Simulation summary

Calculations on O8Si2TaZr (space group Amm2) (pressurized to 1.5 GPa) with PBEsol yield an a of 3.651 Å, a b-axis length of 5.896 Å, a cell parameter along the c axis of 12.01 Å, a crystal density of 5.864 g cm⁻³, a mean nearest-neighbor separation of 1.856 Å and an avg. NN distance at the Ta site (4 neighbors) of 1.922 Å.
Calculations on the zinc zirconium oxide ZnZrO3 (space group R3c) with PBE (remark: doubtful: it includes the strain energy of another functional's geometry) yield a ΔE_f of -2.52 eV/atom.
With rev-vdW-DF2, we obtain for InPbTe (space group R-3m) (at 6 GPa) a mean density of states in a window of roughly ±0.2 eV centred on E_F of 0.370 states/eV per atom.
Calculations on the copper tantalum sulfide CuTaS3 (space group Pnma) ((001)-plane biaxial strain: +2.4%, cell clamped out of plane) with PW91 yield a harmonic mean of the directional hole effective masses of 1.186 m_e.
With r2SCAN, we obtain for the tantalum carbide Ta2C (space group P-31m) a mean density of states in a window of roughly ±0.2 eV centred on E_F of 0.331 states/eV per atom.
With PBE, we obtain for TaMoN2 (space group C2/m) a ΔE_f of -0.69 eV/atom.
Calculations on Mn2MgF6 (space group P-3m1) with PBEsol (remark: not the ground state) yield a highest spin moment of any atom of 4.491 Bohr magnetons.
With PBEsol, we obtain for CaI2Li4Se2 (space group P4/mmm) (lattice fixed to that of Li4SrSe2I2) a low-frequency dielectric constant of 12.6.
Calculations on ordered GaP0.25As0.75 (space group Amm2) with r2SCAN yield an electron band mass of 0.08 m_e. As measured, GaP0.25As0.75 (alloy, F-43m) has an electron mass of 0.15 m_e (5.7e+18 carriers per cm³, 300 K, n-type, reflectivity and Faraday rotation).
With rSCAN, we obtain for Ni4HfZrSi4 (space group Cmmm) (-1% uniaxial strain along [010]) a mean density of states in a window of roughly ±0.2 eV centred on E_F of 0.476 states/eV per atom.
With LDA (VWN), we obtain for HfSSe (space group P-3m1) ((0001) in-plane biaxial strain of +3%) an electron band mass of 0.57 m_e.
With GFN1-xTB (tight binding), we obtain for Sn7Si9 (space group R3m) (-3% biaxial strain in the (0001) plane) an atomic volume of 25.5 Å^3/atom.